{"formula": "cobalt disilicide (CoSi2)", "sg": "Fm-3m, no. 225", "case": "randomly distributed Pt_Co substitutional defects, 2.9 defects per 100 lattice sites, i.e. 9% of the Co sublattice", "xc": "GGA-PBEsol", "minimum Pt–Pt nearest-neighbor distance [Å]": 3.79, "smallest separation between any platinum atom and its nearest cobalt neighbour [Å]": 3.74, "smallest separation between any platinum atom and its nearest silicon neighbour [Å]": 2.43, "minimum Co–Co nearest-neighbor distance [Å]": 3.71, "smallest separation between any cobalt atom and its nearest silicon neighbour [Å]": 2.25, "minimum Si–Si nearest-neighbor distance [Å]": 2.48}